DFT results

transition-state theory on RPBE//r2SCAN+rVV10 gives the reaction O-ZnCl* + H2O → O-Zn(OH)* + HCl (co-reactant's ligand exchange; following O-H* + ZnCl2 → O-ZnCl* + HCl; the grafted Zn is bonded to one O and one OH of the surface) on α-cristobalite SiO2(101) with 4.9 single silanols per nm² (1.63 nm² cell) (remark: r2SCAN+rVV10 missed its lab check on barriers) a log10 of the pseudo-first-order rate constant (s⁻¹) for reaction of a free site with the gas at 1 Torr and 200 °C of -6.9, a log10 of the pseudo-first-order rate constant (s⁻¹) for reaction of a free site with the gas at 1 Torr and 300 °C of -5.4, a log10 of the pseudo-first-order rate constant (s⁻¹) for reaction of a free site with the gas at 1 Torr and 400 °C of -4.3, a common logarithm of the rate coefficient in s⁻¹ for reaction from the adsorbed state at T = 100 °C of -5.4, a common logarithm of the rate coefficient in s⁻¹ for reaction from the adsorbed state at T = 200 °C of -1.7 and a common logarithm of the rate coefficient in s⁻¹ for reaction from the adsorbed state at T = 300 °C of 0.7.